First-principles data

Within DFT-r2SCAN, In5AlP6 (indium aluminum phosphide) (Cm, no. 8) is found to have a mean distance from the P site to its 4 nearest neighbours of 2.525 Å. In3AlGaN2P3 (Cm, no. 8) was studied in DFT-PBE, where its mean distance from the P site to its 4 nearest neighbours equals 2.486 Å.